{"formula": "clean (110) surface of GaAs", "case": "reaction Sb(CH3)3(g) → Sb(CH3)2* + CH3* (dissociative adsorption; Sb(CH3)2 goes to the As atom and CH3 to the Ga atom) at two bonded surface atoms (bare Ga and bare As), 1.35 nm² cell", "xc": "rev-vdW-DF2//r2SCAN+rVV10", "remark": "r2SCAN+rVV10 missed its lab check on barriers; a higher saddle may lie on the way", "E_a (relative to the adsorbed state) [eV]": 1.72, "transition state energy with respect to the isolated reactants [eV]": 0.81, "reverse barrier [eV]": 1.96}
{"formula": "Ge(110), with one H on each top Ge atom", "case": "etch step (*Ge)(*GeH)2Ge• + NF3(g) → (*Ge)(*GeH)2GeF + NF2(g) (the dangling bond taking F from NF3), 1.36 nm² cell", "xc": "HSE06-D3(BJ)//r2SCAN+rVV10", "remark": "this method missed its lab check on barriers; semilocal DFT tends to lower or remove radicals' barriers", "forward barrier from the adsorbed state [eV]": 0.28, "barrier height relative to the separated reactants [eV]": 0.16, "E(TS) − E(adsorbed products) [eV]": 2.58, "overall energy barrier (largest increase from any state to a subsequent one, including desorption) [eV]": 0.28}
{"formula": "fluorinated α-Al2O3(0001) with 10.2×10¹⁴ F/cm²", "case": "ligand transfer F* + HI → I* + HF, which hands I to a top Al atom (originally bonded to 2 O and 2 F), 1.37 nm² cell", "xc": "ωB97M-V//r2SCAN+rVV10", "remark": "r2SCAN+rVV10 missed its lab check on barriers; a lower path may exist; the starting site has a lower form", "activation energy E_a, referenced to the adsorbed state [eV]": 0.58, "TS energy relative to separated reactants [eV]": 0.24, "reverse reaction barrier with the products still adsorbed [eV]": 0.18}
{"formula": "Si0.5Ge0.5(100) with each Si–Ge dimer capped by OH at Si and H at Ge, alternating sides along the row", "case": "etch step (*GeH)(*Si)2Si(OH) + HF(g) + HF(g) → (*GeH)(*Si)SiF(OH) + *SiH + HF(g) (HF breaking the Si-Si back bond, with a second HF as the proton's relay), at the Si that starts bonded to O at 1.66, Si at 2.35, Si at 2.36 and Ge at 2.47 Å, whose 2.35 Å bond breaks, 1.22 nm² cell", "xc": "r2SCAN+rVV10", "remark": "this method missed its lab check on barriers; one random arrangement of the alloy", "forward barrier from the adsorbed state [eV]": 1.42, "barrier height relative to the separated reactants [eV]": -0.02, "E(TS) − E(adsorbed products) [eV]": 1.23}
{"formula": "(111)-oriented silicon in which every top surface atom carries one H atom", "case": "etch step (*Si)3Si(OCH3) + HCl(g) → (*Si)2SiCl(OCH3) + *SiH (HCl breaking the Si-Si back bond), 1.15 nm² cell", "xc": "HSE06-D3(BJ)//r2SCAN+rVV10 with a ωB97M-V cluster correction", "remark": "r2SCAN+rVV10 missed its lab check on barriers", "forward barrier from the adsorbed state [eV]": 2.00, "barrier height relative to the separated reactants [eV]": 1.70, "reverse barrier [eV]": 1.90}
{"formula": "hydroxyl-terminated β-Ga2O3(010), 5.8 terminal OH and 5.8 bridging OH per nm²", "case": "reaction O-H* + AlCl3 → O-AlCl2* + HCl (first ligand exchange), 1.37 nm² cell", "xc": "ωB97M-V//r2SCAN+rVV10", "remark": "r2SCAN+rVV10 missed its lab check on barriers; a lower path may exist; the saddle may be that of another motion", "E_a from an intermediate [eV]": 1.13, "transition state energy with respect to the isolated reactants [eV]": -2.10, "reverse barrier relative to an intermediate state [eV]": 1.09}
{"formula": "a-SiO2 with F at an areal density of 4.1 × 10¹⁴ cm⁻²", "case": "etch step (*O)3SiF + CHF3(g) → (*O)2SiF2 + *OCHF2 (CHF3 breaking the Si-O back bond), at the Si that starts bonded to F at 1.56, O at 1.61, O at 1.62 and O at 1.64 Å, whose 1.64 Å bond breaks, 1.45 nm² cell", "xc": "HSE06-D3(BJ)//r2SCAN+rVV10 with a CCSD(T) cluster correction", "remark": "r2SCAN+rVV10 missed its lab check on barriers; a lower path may exist; one patch of a glass that a learned potential made; one site of one small amorphous model; the surface is metastable, as it has a lower form", "forward barrier from the adsorbed state [eV]": 3.19, "barrier height relative to the separated reactants [eV]": 2.88, "reverse barrier [eV]": 4.18, "overall energy barrier (largest rise from any state to a later one) [eV]": 3.19}
{"formula": "bare rutile SnO2(110)", "case": "etch step CH2F2(g) → CH2F (on 1 O and 1 Sn) + F (on 1 Sn) (CH2F2 breaking its C-F bond), 1.29 nm² cell", "xc": "HSE06-D3(BJ)//r2SCAN+rVV10", "remark": "not checked against measurements; sensitive to the slab's thickness", "forward barrier from the adsorbed state [eV]": 1.24, "barrier height relative to the separated reactants [eV]": 0.46, "reverse barrier [eV]": 2.71}